Computed values

Compound  Space group  System  Theory  Remark  Result
hexagonal Sb2Te  P-3m1  electrons  r2SCAN + SOC  The undoped crystal's own electrons and holes change the coefficient by 10 μV/K or more up to 10¹⁹ per cm³ at 300 K, up to 10²⁰ at 600 K and up to 10²⁰ at 900 K, and the second set's often at heavier doping and lower temperature too. Those values, of which some even have their sign reversed, hang on the gap, and on giving electrons and holes the same relaxation time. r2SCAN usually makes a gap too narrow  highest power factor over relaxation time (300 K) 38 ×10¹⁰ W/(m K² s); highest power factor over relaxation time (600 K) 75 ×10¹⁰ W/(m K² s); highest power factor over relaxation time (900 K) 97 ×10¹⁰ W/(m K² s)
Gd3Y13O24  P1  -  r2SCAN and HSE06  -  strongest infrared line 356 cm-1; strongest infrared line's intensity 3850 km/mol; total infrared intensity 33544 km/mol; highest polar longitudinal frequency 623 cm-1